Within HSE06, a neutral Br vacancy defect in monoclinic BaO6Br2 (#15) (36-atom cell) is found to have a mean outward shift of the defect site's first shell of neighbours of -0.570 Å and a largest shift of a host atom of 1.600 Å. A neutral Se vacancy defect in orthorhombic YAgSeTe (#35) (32-atom cell) was studied in r2SCAN, where its mean outward shift of the defect site's first shell of neighbours equals -0.460 Å and its largest shift of a host atom equals 1.383 Å. Within r2SCAN, a neutral Ge-on-W antisite (next to 3 Ge and 7 Si) in orthorhombic W3Mo2GeSi9 (#42) (45-atom cell) is found to have a mean outward shift of the defect site's first shell of neighbours of 0.067 Å and a largest shift of a host atom of 0.104 Å. Within r2SCAN, a neutral Y-on-Mg antisite in cubic Mg3Y (#221) (32-atom cell) is found to have a mean outward shift of the defect site's first shell of neighbours of 0.047 Å and a largest shift of a host atom of 0.072 Å. Within r2SCAN, a neutral P vacancy defect in tetragonal HfNi4P2 (#136) (28-atom cell) is found to have a mean outward shift of the defect site's first shell of neighbours of -0.049 Å and a largest shift of a host atom of 0.220 Å. Within HSE06, a neutral B vacancy defect (site 1 of 3) in monoclinic Sr2H3B5O11 (#5) (42-atom cell) is found to have a mean outward shift of the defect site's first shell of neighbours of 0.217 Å and a largest shift of a host atom of 0.282 Å. A neutral Zn-on-Al antisite in Ti2Ir2Co2ZnAl (P-4m2) (32-atom cell) was studied in r2SCAN, where its mean outward shift of the defect site's first shell of neighbours equals 0.022 Å and its largest shift of a host atom equals 0.032 Å. A neutral Ir vacancy defect (5-fold site) in tetragonal NpIr2Si2 (#129) (40-atom cell) was studied in PBEsol (remark: not the ground state), where its mean outward shift of the defect site's first shell of neighbours equals -0.223 Å and its largest shift of a host atom equals 0.243 Å. A neutral Pd vacancy defect in cubic Pd6BiO8 (#225) (30-atom cell) was studied in r2SCAN, where its mean outward shift of the defect site's first shell of neighbours equals 0.136 Å and its largest shift of a host atom equals 0.149 Å. A neutral Cd vacancy defect in trigonal CdGa2SiO6 (#164) (40-atom cell) was studied in r2SCAN, where its mean outward shift of the defect site's first shell of neighbours equals -0.041 Å and its largest shift of a host atom equals 0.070 Å. A neutral Ag-on-Te antisite (4-fold site) in ScAgTe2 (R3m) (28-atom cell) was studied in r2SCAN, where its mean outward shift of the defect site's first shell of neighbours equals 0.050 Å and its largest shift of a host atom equals 0.209 Å. A neutral Ni vacancy defect in rhombohedral Fe4Co3Ni (#166) (32-atom cell) was studied in r2SCAN, where its mean outward shift of the defect site's first shell of neighbours equals -0.102 Å and its largest shift of a host atom equals 0.109 Å.